Simulation summary

glassy Si$_{0.85}$N$_{0.15}$:H (20 at.% H, 2.412 g/cc)
functional: r2SCAN+rVV10
remark: a learned potential made the glass; this method failed its lab check; its conductivities tend to be low
harmonic Allen-Feldman heat conductivity at 300 K: 0.675 W/(m K)
thermal diffusivity a (T = 300 K): 0.358 mm²/s

glassy hafnium silicon aluminum oxide (Hf$_{0.6}$Si$_{0.21}$Al$_{0.19}$O$_{1.905}$)
functional: r2SCAN+rVV10
remark: a learned potential made the glass; this method failed its lab check; its conductivities tend to be low
harmonic Allen-Feldman heat conductivity at 300 K: 0.726 W/(m K)
thermal diffusivity a (T = 300 K): 0.310 mm²/s

glassy Se-Te-As (34 at.% Te and 19 at.% As, balance Se)
functional: r2SCAN+rVV10
remark: a learned potential made the glass; this method failed its lab check; its conductivities tend to be low
harmonic Allen-Feldman heat conductivity at 300 K: 0.137 W/(m K)
thermal diffusivity a (T = 300 K): 0.110 mm²/s

glassy silicon barium boron oxide (Si$_{0.74}$Ba$_{0.15}$B$_{0.11}$O$_{1.795}$)
functional: r2SCAN+rVV10
remark: a learned potential made the glass; this method failed its lab check; its conductivities tend to be low
harmonic Allen-Feldman heat conductivity at 300 K: 0.734 W/(m K)
thermal diffusivity a (T = 300 K): 0.436 mm²/s

amorphous Sb36Ge30Te34
functional: r2SCAN+rVV10
remark: a learned potential made the glass; this method failed its lab check; its conductivities tend to be low
harmonic Allen-Feldman heat conductivity at 300 K: 0.157 W/(m K)
thermal diffusivity a (T = 300 K): 0.123 mm²/s

glassy Se-As-Ge (17 at.% As and 16 at.% Ge, balance Se)
functional: r2SCAN+rVV10
remark: a learned potential made the glass; this method failed its lab check; its conductivities tend to be low
harmonic Allen-Feldman heat conductivity at 300 K: 0.142 W/(m K)
thermal diffusivity a (T = 300 K): 0.109 mm²/s

glassy S-In-Ga-Se (20 at.% In, 8 at.% Ga and 6 at.% Se, balance S)
functional: r2SCAN+rVV10
remark: a learned potential made the glass; this method failed its lab check; its conductivities tend to be low
harmonic Allen-Feldman heat conductivity at 300 K: 0.198 W/(m K)
thermal diffusivity a (T = 300 K): 0.135 mm²/s

glassy aluminum titanium oxide (Al$_{0.78}$Ti$_{0.22}$O$_{1.61}$)
functional: r2SCAN+rVV10
remark: a learned potential made the glass; this method failed its lab check; its conductivities tend to be low
harmonic Allen-Feldman heat conductivity at 300 K: 1.42 W/(m K)
thermal diffusivity a (T = 300 K): 0.565 mm²/s

glassy Se-S-Te-As (31 at.% S, 15 at.% Te and 13 at.% As, balance Se)
functional: r2SCAN+rVV10
remark: a learned potential made the glass; this method failed its lab check; its conductivities tend to be low
harmonic Allen-Feldman heat conductivity at 300 K: 0.133 W/(m K)
thermal diffusivity a (T = 300 K): 0.102 mm²/s

amorphous La49Hf23Zr16Sc12 oxide
functional: r2SCAN+rVV10
remark: a learned potential made the glass; this method failed its lab check; its conductivities tend to be low
harmonic Allen-Feldman heat conductivity at 300 K: 0.764 W/(m K)
thermal diffusivity a (T = 300 K): 0.336 mm²/s

glassy LaAlHfON (21.3 at.% La, 17.1 at.% Al, 4.3 at.% Hf, 39.5 at.% O and 17.8 at.% N)
functional: r2SCAN+rVV10
remark: a learned potential made the glass; this method failed its lab check; its conductivities tend to be low
harmonic Allen-Feldman heat conductivity at 300 K: 0.737 W/(m K)
thermal diffusivity a (T = 300 K): 0.348 mm²/s

amorphous As19Ge6Se75
functional: r2SCAN+rVV10
remark: a learned potential made the glass; this method failed its lab check; its conductivities tend to be low
harmonic Allen-Feldman heat conductivity at 300 K: 0.143 W/(m K)
thermal diffusivity a (T = 300 K): 0.109 mm²/s

glassy Se-Ge-As (27 at.% Ge and 22 at.% As, balance Se)
functional: r2SCAN+rVV10
remark: a learned potential made the glass; this method failed its lab check; its conductivities tend to be low
harmonic Allen-Feldman heat conductivity at 300 K: 0.165 W/(m K)
thermal diffusivity a (T = 300 K): 0.120 mm²/s

glassy aluminum silicon oxide (Al$_{0.69}$Si$_{0.31}$O$_{1.655}$)
functional: r2SCAN+rVV10
remark: a learned potential made the glass; this method failed its lab check; its conductivities tend to be low
harmonic Allen-Feldman heat conductivity at 300 K: 1.22 W/(m K)
thermal diffusivity a (T = 300 K): 0.546 mm²/s

glassy Se-As-Te (37 at.% As and 17 at.% Te, balance Se)
functional: r2SCAN+rVV10
remark: a learned potential made the glass; this method failed its lab check; its conductivities tend to be low
harmonic Allen-Feldman heat conductivity at 300 K: 0.143 W/(m K)
thermal diffusivity a (T = 300 K): 0.109 mm²/s

glassy tin indium gallium silicon oxide (Sn$_{0.35}$In$_{0.26}$Ga$_{0.24}$Si$_{0.15}$O$_{1.75}$)
functional: r2SCAN+rVV10
remark: a learned potential made the glass; this method failed its lab check; its conductivities tend to be low
harmonic Allen-Feldman heat conductivity at 300 K: 0.720 W/(m K)
thermal diffusivity a (T = 300 K): 0.301 mm²/s